When WSn2 [P6222] is calculated with r2SCAN meta-GGA, the calculated gap between filled and empty levels is 0.190 eV.
We ran HSE06@PBE on Mg2GeSiO6 [R3] and found that its calculated band gap is 6.21 eV.
We ran GGA-PBEsol on the ordered Zr0.5Ti0.5Si2 (010) surface [Amm2] (3.6 Å thick layer) and found that its mean distance to the nearest neighbour is 2.436 Å, its distance between the film's outermost nuclei is 2.750 Å and its shortest distance between two atoms is 2.358 Å.
When the chalcopyrite CuAlS2 (110) surface (9.4 Å thick layer) is calculated with HSE06 hybrid DFT, the calculated smallest direct gap is 2.865 eV. When bulk CuAlS2 (chalcopyrite, I-42d) is measured, the band gap is 3.6 eV.
When Sr3HfTi2O9 [P-3m1] is calculated with WC, the calculated band gap is 2.17 eV.
We ran GGA-PBE on Ru2NiCu [R-3m] and found that its lowest optical phonon at the zone centre (negative if imaginary) is 80.37 cm⁻¹.
When HfZr3O8 [P-42m] is calculated with r2SCAN meta-GGA, the calculated band gap is 4.68 eV.
When a neutral Mo-on-S antisite in WMoSSe3 [Pmn21] (24-atom cell, from the pure elements) is calculated with rVV10, the formation energy is 5.34 eV.
We ran r2SCAN+rVV10 on a slab cut parallel to the (111) plane of Fe3Ga (thickness ≈ 8 Å) and found that its calculated band gap is 0.00 eV.
When Ta2Nb3N5 [P-6m2] is calculated with GGA-PBEsol, the density of states within about 0.4 eV of the Fermi level is 0.103 states/eV per atom.
When the β1-Cu3Al (110) surface (8.3 Å thick layer) is calculated with GGA-PBE, the surface energy is 1.35 J/m².
We ran PET-OMAD-S (machine-learned potential) on the AuInTe2 (11-20) surface [R3m] (4.6 Å thick layer) and found that its surface energy is 0.15 J/m².
We ran HSE06@PBE on the (100) surface of Bi2Se3 [Pnma] (11.7 Å film) and found that its calculated smallest direct gap is 1.550 eV. Experimentally, bulk Bi2Se3 (tetradymite, R-3m) has a band gap of 0.27 eV (298 K).
When a slab cut parallel to the (11-20) plane of ZrWC2 (≈9-Å-thick layer with the outermost W substituted by V, indices in the ordered crystal's lattice basis) is calculated with GGA-PBEsol, the net magnetic moment is 0.07 μB per atom.
We ran HSEsol on a neutral C vacancy (2-fold site) in rhombohedral B4C [R-3m] (60-atom cell) and found that its calculated widest gap near the Fermi level is 1.033 eV and its calculated gap between filled and empty levels is 1.033 eV. As measured, undoped B4C (icosahedral, R-3m) has a band gap of 2.0 eV.
When the TaNbAsP (010) surface [Imm2] (6.9 Å thick layer) is calculated with rev-vdW-DF2, the work function is 4.92 eV.
When Mg3ZnS2Se2 [Fmm2] is calculated with PBEsol0, the calculated band gap is 4.11 eV.
We ran GGA-PBE on a slab cut parallel to the (110) plane of AgSe (roughly 10 Å in thickness, outermost Se sites occupied by Te) and found that its mean distance to the nearest neighbour is 2.595 Å, its height between the outermost atoms is 9.367 Å and its distance from a replaced site to the nearest atom of the rest of the film is 2.697 Å.
When the ordered Ge0.25Si0.75 (100) surface [C2] (6.7 Å slab, dangling bonds saturated with H) is calculated with GGA-PBE, the ionization potential is 4.35 eV.
When an ultrathin sheet of ordered W0.5Mo0.5O3 [Pmc21] (layer count 2) is calculated with GGA-PBEsol (remark: doubtful), the electron affinity is 8.38 eV.
We ran r2SCAN meta-GGA on HfTiGeSi3 [C2] and found that its lattice constant a is 4.967 Å, its lattice constant b is 8.526 Å, its lattice constant c is 5.032 Å, its density is 6.854 g/cm³, its mean distance to the nearest neighbour is 2.601 Å and its β of the conventional cell is 119.4 °.
We ran GGA-PBE on Te substituting for Br in vacancy-ordered double perovskite Rb2SnBr6 [Fm-3m] (16.7% Te) and found that its mean distance from the doped site to its nearest neighbour is 2.797 Å and its change in volume per atom is 0.562 %.
When ordered Zr0.5Ti0.5O2 [P21] is calculated with MACE-MPA-0 (machine-learned potential), the volume is 11.1 Å³ per atom.
We ran PBE+D3 on an ultrathin sheet of CdI2-type SnSe2 (layer count 2) and found that its calculated smallest direct gap is 0.939 eV. Measurements on bulk SnSe2 (CdI2 type, P-3m1) find a smallest direct gap of 1.62 eV (single crystal, 300 K, forbidden direct transitions, optical absorption edge).
We ran GGA-PBE on a neutral F vacancy in NaAuF4 [I4/mcm] (24-atom cell) and found that its largest spin moment on one atom is 0.519 μB.
We ran GGA-PBEsol on ordered HgTe0.75S0.25 [P-43m] and found that its density is 7.847 g/cm³, its mean distance to the nearest neighbour is 2.680 Å, its lattice constant a is 6.363 Å, its mean distance from Te to its 4 nearest neighbours is 2.810 Å and its mean distance from S to its 4 nearest neighbours is 2.602 Å.
When HfZr2N3 [Immm] is calculated with GGA-PBE, the density of states within about 0.2 eV of the Fermi level is 0.312 states/eV per atom.
When the trigonal Ti2C (11-20) surface [R-3m] (7.7 Å thick layer) is calculated with GGA-PBE, the work function is 3.12 eV.
When an ultrathin sheet of GeIn2Te4 [R3m] (layer count 2) is calculated with r2SCAN+rVV10 (remark: doubtful), the work function is 5.27 eV.
We ran GGA-PBEsol on Li substituting for Si in diamond cubic Si [Fd-3m] (1 in 32) (remark: doubtful: the moment doesn't fit the electron count, so bands are partly filled on this k-mesh) and found that its net spin moment of the cell is 1.668 μB and its largest spin moment on one atom is 0.093 μB.
We ran GGA-PBEsol on the InGaTe5 (100) surface [I-4] (4.0 Å thick layer) and found that its electron affinity is 4.86 eV.
We ran revTPSS on YSc4N5 [Immm] and found that its calculated band gap is 0.00 eV.